Computed values

crystal, space group, system, functional, remark, substitution energy [eV]
Ba1 O9 Sr2 Ti3, #164, "substitutional Cl on the O site (site 2 of 2), 1-in-18 replacement", AM05, doubtful: it includes the strain energy of another functional's geometry, 3.21
Ta3AlC2, P63/mmc, "O substituting for C, 1 in 16", MACE-MPA-0 (machine-learned potential), -, -1.11
WMoSTe3, P3m1, "Al substituting for Mo, 1 in 4", MACE-MPA-0 (machine-learned potential), doubtful: it includes the strain energy of another functional's geometry, 1.70
As1 B2 N1, #115, "substitutional S on the As site, 1-in-8 replacement", DFT (PBEsol), doubtful: it includes the strain energy of another functional's geometry, -0.37
O4 Ru1 W1, #65, "substitutional N on the O site (next to 2 Ru and 1 W), -2% (010) epitaxial strain ({110} in tetragonal indexing), dopant fraction 1/16", DFT (PBE), -, 2.43
ordered Ga₀.₅Al₀.₅N, #31, "substitutional Sn on the Ga site, 1-in-8 replacement", PET-MAD-S 1.6 (machine-learned potential), -, 1.66
ordered InSb₀.₇₅As₀.₂₅, #156, "substitutional Sn on the In site (site 4 of 4), 1-in-16 replacement", PET-OMat-S (machine-learned potential), -, 0.32
ordered HgS₀.₅Se₀.₅, #156, "substitutional Al on the Hg site (site 3 of 6), 1-in-18 replacement", DFT (PBE), doubtful: it includes the strain energy of another functional's geometry, -1.76
HfTiN2, P2/m, "Pb substituting for Ti (site 2 of 2), 1 in 6", DFT (PBE), doubtful, 7.43
ordered Sn₀.₁₂₅Si₀.₃₇₅Ge₀.₅, #38, "substitutional Ga on the Sn site, 1-in-4 doping, with -2% equibiaxial strain parallel to (001)", DFT (LDA), -, -0.10
Pd4 Y3, #148, "substitutional Au on the Pd site (site 2 of 3), 1-in-16 replacement", MACE-MPA-0 (machine-learned potential), -, 0.15
Pb1 Ta3, #223, "substitutional Hf on the Ta site, 1-in-24 replacement", DFT (PBE), doubtful: it includes the strain energy of another functional's geometry, -0.19
yttrium niobate, #13, "substitutional Pb on the Y site, 1-in-4 replacement", DFT (PBEsol), -, 7.90
C1 N2 Nb2 V1, #187, "substitutional Mo on the vanadium site, 1-in-4 replacement", DFT (PBE), doubtful: it includes the strain energy of another functional's geometry, 0.60
CuS2, Pa-3, "Co substituting for Cu, 1 in 8", DFT (PBE), -, -0.87
TaRuSb, F-43m, "V substituting for Ta, 1 in 8", DFT (PBEsol), doubtful, 0.55
Hf1 O8 Ti2 W1, #25, "substitutional Bi on the Ti site (site 1 of 2), 1-in-4 replacement", DFT (r2SCAN), doubtful: it includes the strain energy of another functional's geometry, 5.50
face-centered cubic copper, -, "substitutional Mg, 1-in-27 replacement", DFT (PBE), -, -0.19
C4 Cr1 Ti4 V1, #2, "substitutional S on the C site (next to 2 Cr, 3 Ti and 1 V), 1-in-12 replacement", PET-OMat-S (machine-learned potential), -, 0.36
ordered Ge₀.₅Si₀.₅O₂, #20, "substitutional Bi on the Ge site, 1-in-4 replacement", PBE+D3, doubtful: it includes the strain energy of another functional's geometry, 3.31
ordered PtGe₀.₅Si₀.₅, #6, "substitutional Sb on the Ge site (site 4 of 4), 1-in-8 replacement", DFT (PBEsol), -, 1.01
ordered InSe₀.₇₅S₀.₂₅, #156, "substitutional Bi on the Se site (site 1 of 3), 1-in-12 replacement", r2SCAN+D3(BJ), doubtful: it includes the strain energy of another functional's geometry, 2.32
NbW2S4Se2, Cm, "I substituting for S (site 3 of 4), 1 in 12", PET-MAD-S 1.6 (machine-learned potential), doubtful: it includes the strain energy of another functional's geometry, 1.42
Al1 In1 O3, #161, "substitutional Ge on the Al site, 1-in-8 replacement", PET-OMat-S (machine-learned potential), -, 4.62